Simulation summary

crystal  space group  case  functional  remark  result
(110)-oriented BaLa₃ surface  No. 123  13.1 Å thick  HISS  -  work function 2.50 eV
α-Cu₂As₂O₇  -  -  GGA-PBEsol  not the ground state; doubtful: the moment doesn't fit the electron count, so bands are partly filled on this k-mesh  D(E) averaged from about 0.4 eV below to about 0.4 eV above EF 0.260 states/eV per atom; spin polarisation near the Fermi level -4.80 %; maximum local spin moment 0.549 μB